Compound & Space group & System & Method & Result & measured \\
\hline
TcNbS$_{2}$Br$_{2}$ & No. 44 & - & r2SCAN & density 5.36 g/cm3; energy relative to competing phases 28 meV/atom; cohesion energy 4.55 eV/atom; DOS at E$_{F}$ 0.18 per eV per atom & - \\
In$_{5}$IrLa & No. 123 & NM calculation & r2SCAN & density 8.87 g/cm3; cohesion energy 3.83 eV/atom; DOS at E$_{F}$ 0.328 per eV per atom & - \\
BaSi & Cmcm & - & r2SCAN+rVV10 & density 4.42 g/cm3; energy relative to competing phases -27 meV/atom; cohesion energy 4.08 eV/atom; DOS at E$_{F}$ 0.25 per eV per atom & density = 4.433 g/cm³ (X-ray) \\
Sn$_{2}$PtOsTa$_{2}$ & No. 122 & - & r2SCAN+rVV10 & density 13.71 g/cm3; energy relative to competing phases -21 meV/atom; cohesion energy 6.82 eV/atom & - \\
Os$_{3}$TaTm$_{2}$ & No. 194 & NM calculation & PBE & density 16.20 g/cm3; DOS at E$_{F}$ 1.21 per eV per atom & - \\
Mn$_{3}$OC$_{2}$N$_{4}$ & No. 160 & - & r2SCAN & density 3.72 g/cm3; cohesion energy 5.28 eV/atom & - \\
PtNa$_{2}$H$_{6}$ & No. 225 & - & PBE & density 4.11 g/cm3; energy relative to competing phases -72 meV/atom; cohesion energy 2.73 eV/atom & - \\
NbCrGdN$_{4}$ & No. 38 & - & r2SCAN & density 7.62 g/cm3; cohesion energy 5.84 eV/atom; DOS at E$_{F}$ 0.08 per eV per atom & - \\
Al$_{9}$Co$_{2}$Sr & No. 191 & - & r2SCAN & density 3.58 g/cm3; energy relative to competing phases -53 meV/atom; cohesion energy 4.03 eV/atom; DOS at E$_{F}$ 0.13 per eV per atom & density = 3.49 g/cm³ (single crystal, measured density) \\
IrBa$_{2}$ & No. 164 & - & r2SCAN+rVV10 & density 6.10 g/cm3; cohesion energy 4.10 eV/atom; DOS at E$_{F}$ 0.739 per eV per atom & - \\
InPtY & No. 62 & - & r2SCAN & density 10.13 g/cm3; energy relative to competing phases 26 meV/atom; cohesion energy 5.17 eV/atom; DOS at E$_{F}$ 0.49 per eV per atom & - \\
NbRuO$_{4}$ & No. 7 & - & r2SCAN & density 4.68 g/cm3; cohesion energy 5.93 eV/atom & - \\
CaSO$_{4}$ & No. 64 & - & r2SCAN & density 3.02 g/cm3; energy relative to competing phases 10 meV/atom; cohesion energy 5.12 eV/atom & CaSO4 (Cmcm): density = 3 g/cm³ (298 K), cohesive energy = 2887.8 kJ/mol (298.15 K, enthalpy of atomisation at 298 K) \\
MnVTi & No. 99 & - & r2SCAN & density 5.79 g/cm3; energy relative to competing phases 55 meV/atom; cohesion energy 4.29 eV/atom; DOS at E$_{F}$ 0.88 per eV per atom & - \\
TlCs$_{3}$F$_{4}$ & No. 139 & - & r2SCAN+rVV10 & density 5.64 g/cm3; energy relative to competing phases 29 meV/atom; cohesion energy 3.66 eV/atom & - \\
OsRe$_{3}$Sc$_{2}$ & No. 194 & - & r2SCAN & density 13.70 g/cm3; energy relative to competing phases -10 meV/atom; cohesion energy 6.87 eV/atom; DOS at E$_{F}$ 0.90 per eV per atom & - \\